Computed values

Task: estimate the rev-vdW-DF2 result for the reaction Ru(acac)3* → Ru(acac)2* + acac* on Ru(0001) precovered with 3.8 NH per nm² (1.59 nm² cell, acac: acetylacetonate) (remark: the barrier may be too high, as the path starts above the reactants' lowest state; DFT didn't follow the whole path).
Answer: length of the breaking Ru-O bond in the transition state 2.10 Å, imaginary frequency of the transition state (magnitude, rigid slab) 18 cm⁻¹, net atomic Bader charges summed over the adsorbate in the transition state -1.40 e and zero-point energy correction to the forward activation energy -0.01 eV